[DFT (LDA)] Ta4RhAl11 (C222): formation energy per atom = -0.34 eV per atom
[PET-OMAD-S (machine-learned potential)] NbTi₃Ge₄ (Pmmm, #47): formation energy per atom = -0.49 eV per atom
[DFT-PBE] LiBiO2 (P4mm) (remark: doubtful: it includes the strain energy of another functional's geometry): formation energy per atom = -1.39 eV per atom
[RPBE] α-quartz silica (P3₂21, #154) (remark: doubtful: it includes the strain energy of another functional's geometry): formation energy per atom = -2.68 eV per atom; vs experimental value: formation enthalpy -910.9 kJ/mol (low quartz (α-quartz), 298 K)
[DFT-PBEsol] Ir₂AgCuAl₁₂ (P3m1, #156): formation energy per atom = -0.27 eV per atom
[PET-OMat-S (machine-learned potential)] ordered Mg₀.₅Zn₀.₅Se (R3̄m, #166): formation energy per atom = -0.80 eV per atom
[PBE+D3(BJ)] Au₃In₄Sn (P4mm, #99): formation energy per atom = -0.09 eV per atom
[PBE+U] Li₂Co₅Si₄O₁₄ (P1̄, #2): formation energy per atom = -2.36 eV per atom
[PET-OMat-S (machine-learned potential)] Ir₂PtNiAl₄ (Pm, #6): formation energy per atom = -0.80 eV per atom
[PET-OMat-S (machine-learned potential)] Pt3Zn3Sn2 (Pm): formation energy per atom = -0.38 eV per atom
[DFT (LDA)] WReS4 (P-6m2) (remark: doubtful: it includes the strain energy of another functional's geometry): formation energy per atom = -0.73 eV per atom
[DFT-PBE] Sn3N4 (I-43d) (remark: doubtful: it includes the strain energy of another functional's geometry): formation energy per atom = 0.36 eV per atom
[DFT (LDA)] YSi₂TaO₈ (I4̄m2, #119) (remark: doubtful: it includes the strain energy of another functional's geometry): formation energy per atom = -3.30 eV per atom
[r2SCAN+D3(BJ)] ordered NbS₀.₇₅Te₁.₂₅ (Pm, #6): formation energy per atom = -0.77 eV per atom
[rSCAN] TiSiC₂ (R3m, #160) (remark: doubtful: it includes the strain energy of another functional's geometry): formation energy per atom = -0.21 eV per atom
[PET-OMat-S (machine-learned potential)] PtMnSTe (R3m, #160) (remark: doubtful: it includes the strain energy of another functional's geometry): formation energy per atom = -0.18 eV per atom
[MACE-MPA-0 (machine-learned potential)] AgPt2AsO4 (Immm) (remark: doubtful: it relaxed to a cell whose proportions differ from the given one's by over 8%): formation energy per atom = -0.39 eV per atom
[DFT-r2SCAN] Ru2GeSi (P21): formation energy per atom = -0.45 eV per atom
[DFT-PBEsol] Fe₂CoNi (P6̄m2, #187): formation energy per atom = 0.07 eV per atom
[DFT-PBEsol] ordered YSc₀.₅Al₀.₅N₂ (R3m, #160): formation energy per atom = -1.66 eV per atom
[DFT-PBE] NaScBi₂Sb₂ (Pm, #6): formation energy per atom = -0.31 eV per atom
[MACE-MPA-0 (machine-learned potential)] CSi₃O₈ (P3m1, #156): formation energy per atom = -2.34 eV per atom
[DFT-PBEsol] NiFe (P2/m, #10): formation energy per atom = -0.02 eV per atom
[DFT-PBEsol] La₂MnCoSi₂ (P4̄m2, #115): formation energy per atom = -0.61 eV per atom
[DFT (LDA)] Pd₂RuNiGe₂ (P6̄m2, #187) (remark: doubtful: it includes the strain energy of another functional's geometry): formation energy per atom = -0.24 eV per atom
[PET-OMat-S (machine-learned potential)] ordered Hg₀.₅Zn₀.₅Te (P4̄m2, #115): formation energy per atom = -0.31 eV per atom
[DFT-PBE] Pb2ZrNbO6 (P4/mmm): formation energy per atom = -2.22 eV per atom
[PBE+D3] Na2Pb6BiSbO12 (R-3) (remark: doubtful: it includes the strain energy of another functional's geometry): formation energy per atom = -1.27 eV per atom
[DFT-PBEsol] TaNb3 (Pm-3n): formation energy per atom = 0.07 eV per atom
[DFT (LDA)] ordered W₀.₂₅Mo₀.₇₅Te₂ (Pmm2, #25) (remark: doubtful: it includes the strain energy of another functional's geometry): formation energy per atom = -0.24 eV per atom
[MS2] CoPt2NiSi4 (Pm) (remark: doubtful: it includes the strain energy of another functional's geometry): formation energy per atom = -0.48 eV per atom
[PBE+D3(BJ)] InB₇P₈ (Pmm2, #25): formation energy per atom = 0.21 eV per atom